PET-OMat-S (machine-learned potential) predicts that WMo3N4 in C2/m (-1.5% uniaxial deformation along [010]) has an E(ε) − E(0) of 3.401 meV atom⁻¹ and an applied uniaxial stress (σ > 0 for tension) of -7.194 GPa.
PET-OMAD-S+D3(BJ) (machine-learned potential) gives a sheet of Hf3S4Se2 (-0.75% biaxial strain in its plane) an E(ε) − E(0) of 1.099 meV atom⁻¹ and an average in-plane stress (tensile positive) of -0.635 N/m.
Stillinger-Weber (force field) predicts that Zn5S4Se in R3m (+1% uniaxial deformation along [1-100]) has an E(ε) − E(0) of 0.467 meV atom⁻¹ and an applied uniaxial stress (σ > 0 for tension) of 0.756 GPa.
r2SCAN predicts that a two-dimensional (2D) nanosheet of WSSe (in-plane ε_xx = ε_yy = -2.4%) has an E(ε) − E(0) of 20.15 meV atom⁻¹ and an average in-plane stress (tensile positive) of -4.566 N/m.
PBE predicts that Cd5SeTe4 in R3m ((0001) in-plane biaxial strain of +1.6%, no out-of-plane cell relaxation) has an E(ε) − E(0) of 4.675 meV atom⁻¹ and a direction-averaged in-plane stress σ_ip (positive for tension) of 1.279 GPa.
PBEsol gives GeSi3C4 in Cm (applied [001]–[010] shear of +1.5%) an E(ε) − E(0) of 1.398 meV atom⁻¹ and a shear stress component of 2.751 GPa.
PET-OMat-S (machine-learned potential) predicts that GaTaO4 in Cmc2_1 (under biaxial strain of +2% in the (010) plane) has an E(ε) − E(0) of 5.372 meV atom⁻¹ and a direction-averaged in-plane stress σ_ip (positive for tension) of 3.240 GPa.
GFN1-xTB (tight binding) gives In3GaN4 in Pm (applied [001]–[010] shear of +1.5%) an E(ε) − E(0) of 0.407 meV atom⁻¹ and a shear stress component of 0.536 GPa.